With PBEsol, we obtain for an aluminum-on-gallium substitution (Al_Ga) (site 1 of 2) in tetragonal TaGa3 in I4/mmm, no. 139 (1 in 27) a lattice constant a of 3.794 Å, a lattice constant c of 8.648 Å, a mean distance from the doped site to its 12 nearest neighbours of 2.809 Å and a change in volume per atom of -0.024 %. Calculations on Ta substituting for Ti in FeB-type TiSi in Pnma (25% Ta) with PBE yield a lattice constant a of 6.511 Å, a lattice constant b of 3.672 Å, a lattice constant c of 5.017 Å, a mean distance from the doped site to its 7 nearest neighbours of 2.652 Å and a change in volume per atom of 0.570 %.